## amorphous HfO₂ with 6.7 OH per 100 Å² of surface, reaction [C6H6N]* + InMe3 → Me* + [C6H6N]InMe2 (InMe3 = trimethylindium) at a full inhibitor layer of aniline (bound by aniline + OH* → C6H6N* + H2O; 4.2 per nm²), surface cell area 1.19 nm²
r2SCAN+rVV10 results
remark: one patch of a glass that a learned potential made
reacting In···N separation at the transition state: 2.55 Å
reacting C···Hf separation at the transition state: 2.32 Å
reacting In···C separation at the transition state: 2.67 Å
reacting N···Hf separation at the transition state: 2.54 Å